Simulation summary

According to r²SCAN, Co impurity at the Σ5 (310)[001] symmetric tilt grain boundary in face-centered cubic Cu (replacing copper 2.1 Å from the grain-boundary plane, one solute atom for every 0.81 nm²) (remark: this method missed its lab check) has an energy change on moving the solute from a substitutional site in bulk Cu to the segregation site of 0.00 eV.
At the r²SCAN level, interfacial Ta in the Cu(111)/N-TaN(0001) coincidence interface (N-terminated TaN, WC structure type) (substitutional solute on the Cu sublattice at 0.3 Å from the interfacial plane, 0.66 nm² per solute, 4:3 supercell matching, rotation 30°, in-plane strain in TaN of -0.6% and -0.6%) (remark: not checked against measurements; an idealized interface, with no sites tried inside the TaN; the two sides sheared, so it depends on the coverage) shows an energy change on moving the solute from a substitutional site in bulk Cu to the segregation site of -3.03 eV.
At the r²SCAN level, titanium segregated at the Cu(001)∥TiN(001) coincidence interface (substitutional solute on the Cu sublattice at 3.0 Å from the interfacial plane, 0.83 nm² per solute, 13:9 supercell matching, rotation 33.7°, in-plane strain in TiN of 1.5% and 1.5%) (remark: not checked against measurements; an idealized interface, with no sites tried inside the TiN) shows an energy change on moving the solute from a substitutional site in bulk Cu to the segregation site of -0.44 eV.
According to r²SCAN, Cr at the Cu(111)/β-Si3N4(0001) coincidence interface (area per solute 0.50 nm², supercell with 9:1 surface cells, rotation angle 0°, in-plane strains in Si3N4 of -0.3% and -0.3%) (remark: not checked against measurements; an idealized interface, with no sites tried inside the Si3N4) has a ΔE_seg for the most stable segregation site, bulk Cu substitutional reference (negative = attractive) of -0.60 eV.
At the r²SCAN level, Ti at the metal/ceramic-type coincidence boundary joining Cu(111) to the Si-terminated (111) face of 3C-SiC (solute replacing the most open Cu atom, one per 0.72 nm², 13:9 surface-cell coincidence, 13.9° rotation, strain on SiC -1.4% and -1.4%) (remark: not checked against measurements; an idealized interface, with no sites tried inside the SiC) shows an energy change on moving the solute from a substitutional site in bulk Cu to the segregation site of -0.41 eV.